Computed values

## Mo2N (I41/amd, #141), H randomly substituted for N, 9% of N sites, equivalent to 3.1 per 100 total lattice sites
DFT-PBEsol results
remark: the perfect host distorts too; even the perfect host changes shape in PBEsol, so it may not keep this structure
shortest distance from H to the nearest H: 2.78 Å
shortest distance from H to the nearest N: 2.87 Å
shortest distance from H to the nearest Mo: 1.93 Å
shortest distance from N to the nearest N: 2.76 Å
shortest distance from N to the nearest Mo: 2.06 Å
shortest distance from Mo to the nearest Mo: 2.65 Å

## WSi2 (I4/mmm, #139), hydrogen atoms inserted at random interstitial positions, N_defects/N_sites = 3.2/100
DFT-PBEsol results
shortest distance from H to the nearest H: 3.08 Å
shortest distance from H to the nearest W: 1.85 Å
shortest distance from H to the nearest Si: 1.78 Å
shortest distance from W to the nearest W: 3.18 Å
shortest distance from W to the nearest Si: 2.52 Å
shortest distance from Si to the nearest Si: 2.50 Å

## Co (P63/mmc, #194), hydrogen atoms inserted at random interstitial positions, 6.2 defects per 100 lattice sites, initialized ferromagnetically
DFT-PBEsol results
shortest distance from H to the nearest H: 2.47 Å
shortest distance from H to the nearest Co: 1.75 Å
shortest distance from Co to the nearest Co: 2.38 Å

## Cu (Fm-3m), randomly placed interstitial H atoms, 5.8 per 100 lattice sites
DFT-PBEsol results
shortest distance from H to the nearest H: 2.57 Å
shortest distance from H to the nearest Cu: 1.78 Å
shortest distance from Cu to the nearest Cu: 2.47 Å

## RhAl (Pm-3m), randomly placed interstitial H atoms, 11.8 per 100 lattice sites
DFT-PBEsol results
shortest distance from H to the nearest H: 1.77 Å
shortest distance from H to the nearest Al: 1.87 Å
shortest distance from H to the nearest Rh: 1.64 Å
shortest distance from Al to the nearest Al: 2.81 Å
shortest distance from Al to the nearest Rh: 2.44 Å
shortest distance from Rh to the nearest Rh: 2.78 Å